Computed values

Ni$_{4}$TiGeO$_{8}$(311) slab (F-43m, No. 216), outermost layer half a plane of Ni, subsurface 4 O and Ti, from the bulk band edges; HSE06; CBM depth below vacuum: 2.37 eV
TiNbSn (Cmcm), (010) surface, ending in Ti over Sn; r2SCAN; work function Φ: 3.86 eV